DFT results

AcRh2Ge (space group Cmcm), slab: large by r²SCAN (remark: +0.03 eV on another face) -> H2O adsorption energy minus NH3 adsorption energy with the r2SCAN meta-GGA functional 0.30 eV